Simulation summary

With optB86b-vdW on r2SCAN geometries, we obtain for Cu at the Si position in NiSi [Pnma] (rich limits set by the pure elements or spontaneous vacancies, ignoring other compounds) (remark: not checked against measurements) a solution energy of Cu under Ni-rich conditions, relative to bulk Cu of 0.02 eV and a solution energy of Cu under Si-rich conditions, relative to bulk Cu of 1.00 eV. Calculations on O bound to the Rh vacancy in RhSi [Pnma] (O next to 3 Si, including the vacancy's formation, O taken from H2O with release of H2, removed Rh referred to the pure element) with RPBE on rescaled r2SCAN geometries (remark: not checked against measurements) yield an energy of solution ΔE_sol (ZPE not included) of 2.95 eV and a ΔE_sol (with r2SCAN ZPE correction) of 2.75 eV.